{"compound": "HfO2", "space_group": "C2/m", "system": "(110) surface, 8.9 Å film", "method": "HSE06", "valence band maximum below the vacuum level [eV]": 8.19}
{"compound": "Yb₄Bi₃", "space_group": "No. 220", "system": "neutral point defect Cᵢ, 28-atom simulation cell", "method": "HLE17", "density of states N(E) averaged over approximately EF ± 0.4 eV [states/eV per atom]": 0.589}
{"compound": "B₄P₃As", "space_group": "No. 156", "method": "PBEsol", "theoretical widest gap in the density of states around EF [eV]": 0.789, "theoretical HOMO-LUMO energy gap ΔEHL [eV]": 0.789}
{"compound": "NiCu₂Sn₄", "space_group": "No. 166", "method": "r²SCAN+rVV10", "heat of formation [eV per atom]": -0.03}
{"compound": "In₃Ga₃P₂Sb₄", "space_group": "No. 8", "system": "point defect Al_In (site 3 of 3), 1 out of 9", "method": "r2SCAN", "lattice parameter a [Å]": 14.40, "lattice parameter b [Å]": 4.311, "c-axis lattice parameter [Å]": 12.23, "mean dopant–neighbour distance over the 4 closest atoms [Å]": 2.566, "change in cell volume per atom [%]": -1.177}
{"compound": "YCuSb2", "space_group": "P4/nmm", "system": "(100) surface, 10.6 Å film", "method": "PBEsol", "specific surface energy [J/m2]": 0.93}
{"compound": "wolframite-type GaTaO₄", "space_group": "No. 13", "system": "point defect Zn_Ta, 1 out of 4", "method": "PBEsol", "substitution energy [eV]": 11.04}
{"compound": "SnSi₂N₄", "space_group": "No. 11", "method": "GFN1-xTB (tight binding)", "remark": "doubtful: it relaxed to a cell whose proportions differ from the given one's by over 8%", "polycrystalline longitudinal sound velocity [km s⁻¹]": 6.387, "polycrystalline transverse sound velocity [km s⁻¹]": 3.478, "θD from the mean sound velocity [K]": 501.4}
{"compound": "MgCdSSe", "space_group": "No. 123", "system": "(110) slab, 13.6 Å thick", "method": "r2SCAN", "conduction band minimum below the vacuum level [eV]": 4.67}
{"compound": "AuCu2In4", "space_group": "P-1", "method": "r2SCAN", "lattice parameter a [Å]": 4.277, "lattice parameter b [Å]": 5.371, "c-axis lattice parameter [Å]": 6.807, "crystallographic density Dx [g/cm3]": 9.265, "average nearest-neighbor distance [Å]": 2.714, "average nearest-neighbor distance around Cu (CN = 10) [Å]": 2.757}
{"compound": "Ti₃PdPt₂In₃", "space_group": "No. 174", "method": "r2SCAN", "crystallographic density Dx [g/cm3]": 10.32, "average nearest-neighbor distance [Å]": 2.735, "lattice parameter a [Å]": 7.607, "c-axis lattice parameter [Å]": 3.162, "average nearest-neighbor distance around Pd (CN = 11) [Å]": 2.889, "average nearest-neighbor distance around Pt (CN = 11) [Å]": 2.851}
{"compound": "VRh₃", "space_group": "No. 194", "system": "(0001) slab, 8.5 Å thick", "method": "r2SCAN", "average nearest-neighbor distance [Å]": 2.522, "extent of the slab's atomic coordinates along the surface normal [Å]": 6.373, "minimum distance between any two atoms [Å]": 2.497}
{"compound": "CdSe", "space_group": "P42/mnm", "system": "(001) surface, 8.6 Å film", "method": "N12", "remark": "doubtful: it includes the strain energy of another functional's geometry", "specific surface energy [J/m2]": 0.24}
{"compound": "MgZnSe2", "space_group": "Pna21", "system": "(100) surface, 10.6 Å film", "method": "optB88-vdW", "theoretical Eg^dir [eV]": 2.379}
{"compound": "SrZn₂P₂", "space_group": "No. 139", "system": "point defect Cu_Zn, 1 out of 10", "method": "MACE-MPA-0+D3(BJ) (machine-learned potential)", "substitution energy [eV]": -0.02}
{"compound": "Zr₆FeSb₂", "space_group": "No. 157", "system": "point defect Sc_Zr (14-fold site), 1 out of 18", "method": "PBEsol", "substitution energy [eV]": 0.09}